Computed values

DD-r²SCAN run on monoclinic hafnia, complex of a hydrogen interstitial defect and hafnium-site scandium, net spin 1 μB at charge -1 and 0 μB at charge -2 (remark: one charge is never the lowest (negative U); the pair isn't bound at some charges; one vibration describes it poorly; the host also self-traps holes; such values missed their lab check) finished: PL band width W(0 K) for hole capture by the -2 state = 0.52 eV